Calculated properties

Q: What does GGA-PBEsol give for diffusion of the pair of substitutional S and a vacancy on Si sites along the Σ5 (210)[001] symmetric tilt grain boundary in fluorite NiSi2 (remark: not checked against measurements)?
A: The E_seg relative to the same defect in bulk NiSi₂ (negative = bound) is -0.88 eV.